DFT results

DFT-r2SCAN predicts that Zr2Se (zirconium selenide) in #63 (remark: doubtful: the average over energy may be far from the value at the Fermi level itself, and can even change the other way) has a density of states within about 0.4 eV of the Fermi level of 0.559 states/eV per atom.
HISS predicts that Cu2ZnAlSe4 (copper zinc aluminum selenide) in #121 has a density of states within about 0.4 eV of the Fermi level of 0.393 states/eV per atom.
LDA (VWN) gives a P_{S} center in 2H-NbS2 (25% P substitution) a density of states within about 0.4 eV of the Fermi level of 0.499 states/eV per atom.
WC gives FeBi2O6 (iron bismuth oxide) in #136 a density of states within about 0.4 eV of the Fermi level of 0.382 states/eV per atom, a spin polarisation near the Fermi level of -5.14 % and a largest spin moment on one atom of 1.939 μB.
DFT-r2SCAN gives a W_{Ta} center in intermetallic Ta2Nb2Mn in #139 (1/10 substitution) a density of states within about 0.4 eV of the Fermi level of 0.792 states/eV per atom.
DFT-PBEsol predicts that an In_{Ag} center in intermetallic AgCuAl3 in #164 (1/8 substitution) has a density of states within about 0.4 eV of the Fermi level of 0.328 states/eV per atom.
DFT (LDA) predicts that a neutral Co-on-Hf antisite in HfCo2Ga in Fm-3m (32-atom cell) has a density of states within about 0.4 eV of the Fermi level of 0.790 states/eV per atom, a spin polarisation near the Fermi level of -1.06 %, a net spin moment of the cell of 6.9 μB and a largest spin moment on one atom of 1.066 μB.
WC predicts that a Ti_{Pd}^× center in TiPdGe (titanium palladium germanide) in #187 (36-atom supercell) has a density of states within about 0.4 eV of the Fermi level of 0.705 states/eV per atom.
rVV10 gives Sb substituting for V in 1T-VTe2 in P-3m1 (1 in 9) a density of states within about 0.4 eV of the Fermi level of 0.783 states/eV per atom, a spin polarisation near the Fermi level of 48.01 %, a net spin moment of the cell of 10.82 μB and a largest spin moment on one atom of 1.505 μB.
DFT-PBEsol predicts that intermetallic PtAuCu6 in #123 has a density of states within about 0.4 eV of the Fermi level of 0.284 states/eV per atom.
r2SCAN+SOC gives B2 RuTi a density of states within about 0.4 eV of the Fermi level of 0.250 states/eV per atom.
DFT-PBEsol predicts that intermetallic Nb4W3 in #166 has a density of states within about 0.4 eV of the Fermi level of 0.830 states/eV per atom.
r2SCAN+rVV10 gives Ti4O7 in P-1 a density of states within about 0.4 eV of the Fermi level of 0.479 states/eV per atom, a spin polarisation near the Fermi level of 50.69 % and a largest spin moment on one atom of 0.432 μB.
SOGGA11 gives an Ag_{Au} center (site 4 of 4) in intermetallic Au9CuIn2 in #123 (1/18 substitution) a density of states within about 0.4 eV of the Fermi level of 0.314 states/eV per atom.
DFT-HSE06 predicts that intermetallic Y5In3 in #15 (remark: doubtful: the average over energy may be far from the value at the Fermi level itself, and can even change the other way) has a density of states within about 0.4 eV of the Fermi level of 0.593 states/eV per atom.
HSEsol gives an As_{Te} center in Zr2N2Te in #194 (1/6 substitution) a density of states within about 0.4 eV of the Fermi level of 0.084 states/eV per atom.